amorphous Ti0.50Si0.50 contact on Si (wide sample 3) with Se in place of the Si atom at site 6 in the film (adjacent to 7 Ti and 2 Si) by PET-MAD (a learned potential, unrelaxed) → E_seg (bulk → site) -0.865 eV
Se_Si at the a-Ti0.50(Si,Ge)0.50/Si0.5Ge0.5 contact (sample 11, plane 1, site 1, neighbours: 2 Ge, 2 Si) by r²SCAN (VASP, relaxed) → E_seg (bulk → site) -1.34 eV, electron barrier height shift -0.286 eV, ΔV (doped − undoped) 4.70 Å³
amorphous Ti0.50(Si,Ge)0.50 contact on Si0.5Ge0.5 (sample 9) with the Ge atom at site 4 of layer 1 (coordinated to 3 Ti, 2 Ge and 1 Si) replaced by Ga by PET-MAD (a learned potential, unrelaxed) → E_seg (bulk → site) -0.0179 eV
a-Ti0.50Si0.50/Si (contact sample 9, dopant: Ga_Si, plane 4, site 4, NN: 4 Si) by HSE06 + spin-orbit coupling → E_seg (bulk → site) -1.23 eV, electron barrier height shift 0.621 eV
Sb_Si at the a-Ti0.50(Si,Ge)0.50/Si0.5Ge0.5 contact (sample 21, plane 4, site 1, neighbours: 1 Ge, 3 Si) by r²SCAN (VASP, relaxed) → E_seg (bulk → site) -0.432 eV, electron barrier height shift -0.689 eV, ΔV (doped − undoped) 10.5 Å³
a-Ti0.50Si0.50/Si (contact sample 10, dopant: In_Si, plane 3, site 1, NN: 4 Si) by r²SCAN (VASP, relaxed) → E_seg (bulk → site) -0.289 eV, electron barrier height shift 0.348 eV, ΔV (doped − undoped) 6.32 Å³
As-on-Ge defect in atomic layer 4 (site 4, next to 2 Ge and 2 Si atoms) of the Si0.5Ge0.5/amorphous Ti0.50(Si,Ge)0.50 junction, sample 1 by PET-MAD (a learned potential, unrelaxed) → E_seg (bulk → site) 0.0776 eV
atom of phosphorus inserted among 2 Ti, 3 Ge and 2 Si neighbours in a void of the amorphous Ti0.50(Si,Ge)0.50 contact film on Si0.5Ge0.5 (sample no. 21, site no. 2) by r²SCAN (VASP, relaxed) → E_seg (bulk → site) -1.37 eV, electron barrier height shift 0.0791 eV, ΔV (doped − undoped) 17.1 Å³
B_Si defect at film site 2 of Si/a-Ti0.33Si0.67 interface sample 3 (coordination environment: 3 Ti, 2 Si) by r²SCAN (VASP, relaxed) → E_seg (bulk → site) -0.757 eV, electron barrier height shift 0.0431 eV, ΔV (doped − undoped) 0.237 Å³
wide model 1 of the a-Ti0.50Si0.50/Si interface with As_Si in plane 5 (site 1, 4 Si in the first shell) by r²SCAN (VASP, relaxed) → E_seg (bulk → site) -0.291 eV, electron barrier height shift -0.361 eV, ΔV (doped − undoped) -0.195 Å³